Simulation summary

compound & system & functional & remark & result \\
\hline
clean (110)-oriented GaAs surface & reaction PH3(g) → PH2* + H* (dissociative adsorption; PH2 goes to the Ga atom and H to the As atom) at two top atoms that surface each other across a trough (bare Ga and bare As), 1.35 nm² simulation cell & transition-state theory on RPBE//r2SCAN+rVV10 & r2SCAN+rVV10 missed its lab check on barriers & log10 of the rate of crossing the barrier in s⁻¹ (from the gas at 1 Torr, per free site, 400 °C) -1.4; log10 of the rate of crossing the barrier in s⁻¹ (from the gas at 1 Torr, per free site, 550 °C) -0.7; log10 of the rate of crossing the barrier in s⁻¹ (from the gas at 1 Torr, per free site, 700 °C) -0.2 \\
C2H4 on p(2×2)-O/Ru(0001), 0.25 ML O in hcp hollows & intact molecule, surface coverage 0.99 nm^-2 & vdW-DF2 & not checked against measurements & adsorption energy (negative if bound) -0.60 eV \\
NH2/NH-terminated amorphous Si3N4 (4.3 NH2/nm², 4.3 NH/nm²) & HfCl4 adsorbed on a full inhibitor layer of butanoic acid (bound by nPrCOOH + NH2* → C4H7O2* + NH3; 4.3 per nm²), 1.16 nm² periodic slab model & transition-state theory on optB88-vdW//r2SCAN+rVV10 & not checked against measurements; one patch of a glass that a learned potential made; the slab has a lower form; with estimated vibrations & Arrhenius activation energy of molecular desorption (250 °C) 1.16 eV; log10 of the rate constant of molecular desorption in s⁻¹ (150 °C) 5.0; log10 of the rate constant of molecular desorption in s⁻¹ (250 °C) 7.6; log10 of the rate constant of molecular desorption in s⁻¹ (350 °C) 9.4 \\
non-crystalline In-Ga oxide of metal composition In:Ga = 1:1 & Ga atom (neighbours O at 1.83, 1.83, 1.84, 1.96 and 2.25 Å; nearest metal In at 2.95 Å; 3.95 Å from the defect) at interstitial H (charge 0; as H on metal; nearest metals In at 1.9 Å, Ga at 2.3 Å, In at 2.5 Å, Ga at 2.9 Å and In at 3.1 Å) & LAK on r2SCAN geometries & a learned potential made the glass; the structure isn't a minimum in HSE06; the isotropic part lacks core polarization; this form is never the stable one in HSE06 & isotropic ⁶⁹Ga hyperfine coupling -32.6 MHz; principal ⁶⁹Ga hyperfine value (smallest in size) -27.2 MHz; principal ⁶⁹Ga hyperfine value (middle in size) -34.8 MHz; principal ⁶⁹Ga hyperfine value (largest in size) -35.9 MHz \\
attack by OH⁻(aq) on the SiON model cluster Si(OSiH3)(NH2)2-NHSiH3 with rupture of the Si–N bond & microsolvated by 3 extra waters, 1 mol/L etchant, associative route & PBE0-D3(BJ)/SMD//B3LYP-D4 & this method missed its lab check; ωB97M-V's Si-N barriers are far below those from measured etch rates & Gibbs energy barrier at 25 °C (largest rise from the reactants or any minimum reached first) 57.8 kJ/mol; log10 of the Eyring rate per bond in s⁻¹ (25 °C, 1 mol/L of etchant) 2.7 \\
gaseous AsH2(OSiMe3) & - & PBE0-D3(BJ) & - & As-H distance (centre to ligand) 1.533 Å; As-O distance (centre to ligand) 1.780 Å; intrinsic atomic orbital charge on the central As 0.52 e; Bader charge on the central As 1.20 e \\
amorphous InGaZnO4 cooled from the melt at 270 K/ps & Ga atom (bonded to 4 O; 3.55 Å from the defect) at an O vacancy (charge 0; the missing O was bonded to 2 In and 1 Ga; nearest metals Ga at 1.6 Å, In at 1.7 Å, In at 2.5 Å, In at 3.5 Å and In at 3.5 Å) & LAK on r2SCAN geometries & such values missed their lab check; a learned potential made the glass & quadrupole coupling C_Q of ⁷¹Ga 18.3 MHz \\
gas-phase reaction ReO3(OtBu) → ReO3 + OtBu & - & a collision-limit estimate on CCSD(T)//PBE0-D3(BJ) & not checked against measurements & log10 of an upper bound on the high-pressure rate constant in s⁻¹ (200 °C) -27.3; log10 of an upper bound on the high-pressure rate constant in s⁻¹ (300 °C) -19.1; log10 of an upper bound on the high-pressure rate constant in s⁻¹ (400 °C) -13.4 \\
non-crystalline In-Ga oxide of metal composition In:Ga = 1:5 & Ga atom (neighbours O at 1.85, 1.90, 1.91, 1.98 and 2.13 Å; nearest metal Ga at 2.91 Å; 5.05 Å from the defect) at an O vacancy holding one H (charge 0; as H on metal; the missing O was bonded to 1 In and 3 Ga; nearest metals Ga at 1.9 Å, Ga at 2.1 Å, In at 2.3 Å, Ga at 2.3 Å and In at 3.5 Å) & LAK on r2SCAN geometries & a learned potential made the glass; it may ionize in a larger cell; this form is never the stable one in HSE06 & net s spin on the atom (in its PAW sphere) 0.006 electrons; net p spin on the atom (in its PAW sphere) 0.006 electrons; net d spin on the atom (in its PAW sphere) 0.001 electrons \\
single gas-phase pair of neutral Li and Ti atoms & lowest-lying state found, measured from the free-atom dissociation limit & scalar-relativistic Hartree-Fock & not checked against measurements & interaction energy (2.2 Å apart) 1.012 eV \\
atomic F adsorbed on bare NiSi(010), in the setting Pnma, whose b is the shortest axis & coverage of 0.89 nm⁻² & r2SCAN+rVV10 & the thin slab distorts; the surface is metastable, as it has a lower form & net Bader charge on the adsorbate -0.89 e; work function change on adsorption 0.16 eV; magnitude of the adsorbate's Hirshfeld spin moment 0.00 μB \\
Co_4 supported on α-cristobalite SiO2(101) with Si-CH3 groups at a coverage of 4.9 nm⁻² & lowest-energy isomer identified, without surface reaction & GGA-PBEsol & the same calculation in r2SCAN+rVV10 missed its lab check; rests on an intact structure that is metastable against reacting with the surface & binding energy per atom against isolated adatoms (positive if bound) 2.40 eV; energy per atom relative to the bulk metal 2.97 eV; binding energy per atom against free atoms (positive if bound) 2.85 eV; energy to split into adsorbed clusters of 2 and 2 atoms 3.49 eV \\
(100)-oriented Si0.5Ge0.5 in the 2×1 dimer reconstruction with one chemisorbed H at every dimer atom & surface Si atom (bonded to H and 2 Ge, and to O of the adsorbate; 0.3 Å above the adsorbate-free surface's top heavy atom) beside reacted N2O (split into N2 (with no bond to the surface) and O (on Si)), surface coverage 0.82 nm⁻² & r2SCAN+rVV10 & one random arrangement of the alloy; other products may be lower & bond length Si-H 1.49 Å; shortest bond length Si-Ge 2.37 Å; longest bond length Si-Ge 2.44 Å; bond length Si-O (to the adsorbate) 1.64 Å \\
SiSiSi/Rh(111) & - & r2SCAN+rVV10//rev-vdW-DF2 & the same calculation in rev-vdW-DF2 missed its lab check; an adsorbate's atoms are at most weakly bonded to each other; the slab's lower magnetic state isn't used & formation energy (against SiH4(g) and H2(g)) -4.34 eV \\
CHCCCH adsorbed on Si-terminated IrSi(011) (axes b < a < c) & - & rev-vdW-DF2 & - & shortest bond from adsorbate C to surface Si 1.85 Å; shortest bond from adsorbate C to surface Ir 2.09 Å; longest C-H bond length within the adsorbate 1.10 Å; longest C-C bond length within the adsorbate 1.39 Å \\
HF2⁻-mediated Si–O bond breaking with NH4⁺ participation in the SiO2 model compound SiF3-OSi(OH)3 in water & associative reaction path, 1 M etchant as a preformed complex, 3 added explicit waters & ωB97M-V/SMD//B3LYP-D4 & this method missed its lab check & Gibbs energy of the reactant complex relative to the separated reactants (25 °C) 8.7 kJ/mol; Gibbs energy of the first transition state relative to the separated reactants (Si-F forms and H transfer, 25 °C) 13.6 kJ/mol; Gibbs energy of the first intermediate relative to the separated reactants (adduct, 25 °C) -23.6 kJ/mol; Gibbs energy of the second transition state relative to the separated reactants (Si-F forms and H transfer, 25 °C) -6.8 kJ/mol; Gibbs energy of the second intermediate relative to the separated reactants (adduct, 25 °C) -32.0 kJ/mol; Gibbs energy of the third intermediate relative to the separated reactants (adduct, 25 °C) -41.1 kJ/mol \\